H adsorbed on clean Al(110), coverage 13.3 nm⁻², surface area of 0.90 nm² per cell by r2SCAN+rVV10 (remark: a rebuilt layer, which a real surface needn't reach) -> mean Bader charge (added H bonded to 2 Al) -0.85 e, mean H-Al bond length (added H bonded to 2 Al) 1.759 Å